DFT results

| Compound | Space group | Case | Functional | Calculated energy band gap [eV] |
|---|---|---|---|---|
| Mg6CdZnSe8 | P4/mmm, No. 123 | at the lattice parameters of Mg6CdZnS8 | TASK | 0.6 |